Within r2SCAN+rVV10, the reaction C2H3O2* + H2O → AcOH + OH* at a full inhibitor layer of acetic acid (bound by AcOH + OH* → C2H3O2* + H2O; 3.9 per nm²) on amorphous Ta2O5 with 4.7 OH per nm² (1.27 nm² cell) (remark: one patch of a glass that a learned potential made; the reference surface relaxed to a lower form; the slab has a lower form) is found to have a length of the new O-Ta bond in the product of 1.88 Å.